Simulation summary

[scalar-relativistic MP2] pair of neutral Cl and Y atoms in vacuum, lowest-energy state found, zero impact parameter, as a function of c.m. collision energy (remark: not checked against measurements): r_min at 1 eV = 1.757 Å, r_min at 3 eV = 1.699 Å, r_min at 10 eV = 1.559 Å, r_min at 30 eV = 1.348 Å, r_min at 300 eV = 0.795 Å, r_min at 1000 eV = 0.538 Å
[scalar-relativistic r2SCAN] pair of neutral Sc and Ag atoms in vacuum, lowest-energy state found, zero impact parameter, as a function of c.m. collision energy (remark: not checked against measurements): r_min at 1 eV = 1.930 Å, r_min at 3 eV = 1.796 Å, r_min at 10 eV = 1.569 Å, r_min at 30 eV = 1.326 Å, r_min at 100 eV = 1.049 Å, r_min at 300 eV = 0.815 Å
[scalar-relativistic Hartree-Fock] pair of neutral Ti and Os atoms in vacuum, lowest-energy state found, zero impact parameter, as a function of c.m. collision energy (remark: not checked against measurements; lacks spin-orbit coupling, which matters here): r_min at 10 eV = 1.511 Å, r_min at 30 eV = 1.292 Å, r_min at 100 eV = 1.057 Å
[scalar-relativistic ωB97M-V] pair of neutral Sn and Hg atoms in vacuum, lowest-energy state found, zero impact parameter, as a function of c.m. collision energy (remark: not checked against measurements): r_min at 1000 eV = 0.768 Å, r_min at 3000 eV = 0.565 Å
[scalar-relativistic LDA] pair of neutral He and Cu atoms in vacuum, lowest-energy state found, zero impact parameter, as a function of c.m. collision energy (remark: not checked against measurements): r_min at 1 eV = 1.370 Å, r_min at 3 eV = 1.169 Å, r_min at 10 eV = 0.956 Å, r_min at 30 eV = 0.756 Å, r_min at 100 eV = 0.534 Å, r_min at 300 eV = 0.3639 Å
[scalar-relativistic CCSD(T)] pair of neutral F and Nb atoms in vacuum, lowest-energy state found, zero impact parameter, as a function of c.m. collision energy (remark: not checked against measurements): r_min at 1000 eV = 0.452 Å
[scalar-relativistic r2SCAN] an isolated pair of neutral Rb and Lu atoms, lowest electronic state found, head-on collision, by centre-of-mass energy (remark: not checked against measurements): r_min at 1 eV = 2.539 Å, r_min at 3 eV = 2.217 Å, r_min at 10 eV = 1.840 Å, r_min at 30 eV = 1.511 Å, r_min at 100 eV = 1.188 Å, r_min at 300 eV = 0.928 Å
[scalar-relativistic LDA] pair of neutral Ar and Sr atoms in vacuum, lowest-energy state found, zero impact parameter, as a function of c.m. collision energy (remark: not checked against measurements): r_min at 1000 eV = 0.542 Å, r_min at 3000 eV = 0.3694 Å